Simulation summary

## rock-salt MgO, complex of sodium at the magnesium position and the oxygen vacancy, charge +1, atom: Na with 5 O at 2.17 to 2.21 Å, part of the defect
r²SCAN ΔSCF results
remark: such values missed their lab check, which had only other elements
Na 1s core-level shift with respect to Na_Mg in the -1 charge state: 1.49 eV
Na 1s BE shift due to initial-state effects, relative to the Na-on-Mg defect at q = -1: 1.51 eV
core-hole screening contribution to the Na 1s binding-energy shift with respect to substitutional Na_Mg with charge -1: -0.02 eV